First-principles data

Task: estimate the HSE06 on r²SCAN+rVV10 geometries result for a free-standing (100) film of 5 cation layers cut from θ (C2/m) Al2O3 (indexed on a 11.8 × 2.9 × 5.6 Å cell, bare) (remark: this method missed its lab check; the k-mesh can miss a band edge).
Answer: ionization energy (IE) from the bulk VBM to the higher of the two faces' vacuum levels 10.48 eV and ionization energy from the bulk VBM at the surface with the lower vacuum level 7.81 eV

Q: What does DD-r²SCAN give for an aluminum-on-germanium substitution in α-quartz germanium dioxide (most stable geometry for each charge state) (remark: not checked against measurements)?
A: The donor level (+/0) above E_v is 1.82 eV, the d(E_T − E_V)/dp, +1/0 level is 3 meV/GPa and the pressure coefficient of the energy separation from the (+1/0) level up to the CBM is 45 meV/GPa.

Task: estimate the r²SCAN result for a Zn atom (bonded to 5 O; to 4 O without the defect; 3.89 Å from the defect) at interstitial H (charge -1; as a hydroxyl; nearest metals In at 2.6 Å, Zn at 2.6 Å, Ga at 3.0 Å, Ga at 3.0 Å and Ga at 3.1 Å) in amorphous InGaZnO4 of low density (5.24 g/cm³) (remark: not checked against measurements; a learned potential made the glass; metals trap two of the electrons, and in HSE06 such forms are almost never as stable as charge +1; without the cell's charged background, about 0.2 eV higher per unit of positive charge; with the core hole its sign may differ).
Answer: Zn 1s BE shift (initial state only) vs. mean Zn BE of the defect-free film 0.03 eV and initial-state Zn 1s core-level binding energy shift relative to the same atom in the defect-free structure -0.06 eV

Q: What does ωB97M-V//ωB97X-D3(BJ) give for the bimolecular gas-phase insertion step SiH2 + SiHCl3 → SiH3SiCl3?
A: The H(products) − H(reactants) at 298 K is -221.1 kJ mol⁻¹, the reaction Gibbs energy Δ_rG at 100 °C and 1 bar is -164.9 kJ mol⁻¹, the reaction Gibbs energy Δ_rG at 200 °C and 1 bar is -149.4 kJ mol⁻¹, the reaction Gibbs energy Δ_rG at 300 °C and 1 bar is -134.1 kJ mol⁻¹ and the reaction Gibbs energy Δ_rG at 400 °C and 1 bar is -118.8 kJ mol⁻¹.